We ran r²SCAN+rVV10 on the (001) orthorhombic V$_{5}$CuBiAg$_{5}$Cs$_{12}$Te$_{24}$ surface (F222) and found that its E$_{surf}$ is 0.19 J m⁻².